Simulation summary

Ba₂Ag₄Zn₃In (#115) by r²SCAN => principal component of the electric field gradient at the barium site -1.98 ×10²¹ V/m², asymmetry parameter η of the Ba EFG tensor 0.46, magnitude of the Ba quadrupole coupling constant 11.3 MHz, highest ν_NQR(Ba) 5.85 MHz, principal component of the electric field gradient at the indium site -4.67 ×10²¹ V/m², asymmetry parameter η of the In EFG tensor 0.00
SrYBi2 (R-3m) by r2SCAN+rVV10 => principal component of the electric field gradient at the bismuth site -7.05 ×10²¹ V/m², asymmetry parameter η of the Bi EFG tensor 0.00, magnitude of the Bi quadrupole coupling constant 72.0 MHz, highest ν_NQR(Bi) 12.0 MHz